DFT results

According to PBE, LiSbSn2O6 (space group R3) has an elastic constant C33 of 141.6 GPa, an elastic constant C44 of 42.98 GPa, a Poisson's ratio (Hill average) of 0.297, a longitudinal speed of sound in a polycrystal of 4.851 km/s, a transverse speed of sound in a polycrystal of 2.607 km/s and an elastic Debye temperature of 368.9 K.

At the PBE+D3(BJ) level, an I dopant on a Se site (site 4 of 4) in ordered Hf₀.₅Zr₀.₅Se₂ (space group P-3m1, no. 164) (1 out of 24) shows a substitution energy of 0.02 eV.